Computed values

A V_N× center (site 2 of 3) in monoclinic Al4N3P [Pm, monoclinic] (supercell of 32 atoms) was studied in r2SCAN meta-GGA, where its average displacement of first-nearest-neighbor atoms away from the defect site equals 0.078 Å and its maximum host-atom displacement Δr_max equals 0.222 Å.
a (001)-oriented orthorhombic Au5Ag6Cu surface [Immm, orthorhombic] (12.0 Å slab) was studied in HSE06 hybrid DFT, where its electron work function equals 4.47 eV.
cubic Pd3Al [Pm-3m, cubic] was studied in EAM (force field), where its cell volume per atom equals 15.2 Å^3/atom.
Within SevenNet-l3i5+D3(BJ) (machine-learned potential), Li10CuAgO8 [C2/m] is found to have a K0 of 80 GPa.
Within HSE06 hybrid DFT, a (110)-oriented tetragonal CaLaYAg surface [P4mm, tetragonal] (5.1 Å slab) (remark: doubtful: it includes the strain energy of another functional's geometry) is found to have a surface energy of 0.65 J/m².
Within DFT (PBEsol), orthorhombic Hf4TiW [Amm2, orthorhombic] is found to have a formation energy per atom of 0.10 eV atom⁻¹.
Within PET-OMAD-S (machine-learned potential), a H_i× center in monoclinic CuP2 [P2_1/c, monoclinic] (24-atom cell, Cu-rich growth conditions) is found to have an E_form of 0.97 eV.
A H_i× center in triclinic HgGaAlS3Se [P1, triclinic] (relative to the pure elements, supercell of 35 atoms) was studied in WC (remark: doubtful: it includes the strain energy of another functional's geometry), where its E_form equals 1.20 eV.